Computed values

Ge$_{3}$Sb$_{2}$Se$_{2}$STe$_{3}$ (Cm) by DFT (LDA) (remark: doubtful: it includes the strain energy of another functional's geometry) → enthalpy of mixing ΔH$_{mix}$ from the Cm end members Ge$_{3}$Sb$_{2}$Se$_{3}$Te$_{3}$ and Ge$_{3}$Sb$_{2}$S$_{3}$Te$_{3}$ 8.393 meV per atom